| Compound | Space group | System | Method | Remark | Result | experiment |
|---|---|---|---|---|---|---|
| Rb2K2BeAs2 | - | (11-20)-cut slab, about 8 Å thick, orientation given in the ordered crystal's axes, with iron in place of the outermost beryllium | DFT (PBEsol) | - | largest spin moment on one atom 3.056 μB | - |
| rutile SnO2 | #136 | substitutional cobalt impurity at the tin site (Co_Sn), 1 in every 8 substituted | DD-r2SCANH | - | calculated widest gap near the Fermi level 2.191 eV; calculated gap between filled and empty levels 2.191 eV; net spin moment of the cell 1 μB; largest spin moment on one atom 1.239 μB | undoped SnO2 (tetragonal, P42/mnm): band gap 3.54 eV (300 K) |
| Sr2In3Bi2 | #12 | - | rVV10 | - | density of states within about 0.2 eV of the Fermi level 0.490 states/eV per atom | - |
| MgSc2SnO6 | P-3m1 | - | mBEEF | doubtful: it includes the strain energy of another functional's geometry | energy of formation -2.82 eV/atom | - |